Calculated properties

Crystal  Case  Method  Lowest optical phonon wavenumber at Γ [cm-1]
solid Al2(NMe2)4(Me)2  hypothetical P21/c molecular crystal with the packing of its Ga counterpart, primitive cell with Z = 4, disorder represented by an ordered model  rev-vdW-DF2  23